C on O's site with added H near the interface of amorphous Al2O3 on amorphous InGaZn4O7, 0.3 Å into the amorphous Al2O3 from interface 1
functional: TASK
remark: one site in one model; a metastable level in HSE06; the passivant doesn't stay bonded at the defect; includes a wider rearrangement of the stack; the same calculation in HSE06 missed its lab check
(+5/+4) charge transition level above the VBM of amorphous InGaZn4O7: 1.41 eV

gallium on the hafnium site near the interface of a-HfO2 on a-InGaZn4O7, layer: amorphous HfO2, distance from interface 2: 1.2 Å, bonded atoms: 6 O
functional: HISS
remark: one site in one model; a metastable level in HSE06; involves a charge at which the stack's own anions bond to each other; the same calculation in HSE06 missed its lab check
(+1/0) charge transition level above the VBM of amorphous InGaZn4O7: 1.88 eV